Computed values

Formula & Space group & Theory & Remark & Result \\
\hline
Ti2SeS3 & Pm & r2SCAN+rVV10 & - & EFG tensor eigenvalue Vzz for Se -4.76 ×10²¹ V/m²; quadrupole asymmetry parameter for selenium 0.63 \\
Mn3GeC & Cmcm, No. 63 & r2SCAN meta-GGA & metallic, and in good metals electrons carry most of the heat & B/G 1.53; longitudinal speed of sound 5.84 km/s; S-wave velocity VS 3.45 km/s; mean sound velocity vm 3.82 km/s; θ_Debye 500 K; κ_min 1.4 W/m·K \\
Tl2TcBr6 & Fm-3m & r2SCAN+rVV10 & - & largest local spin moment inside an integration sphere 2.16 μB \\
ZnPtTeO6 & P42nm & r2SCAN shifted to the HSE06 gap & - & refractive index n (λ → ∞) 2.36; high-frequency dielectric constant 5.58; n at 589 nm 2.49; birefringence Δn at long wavelengths 0.211; Δn(589 nm) 0.235; photon energy hν at the 1 per micron onset of direct absorption 3.03 eV \\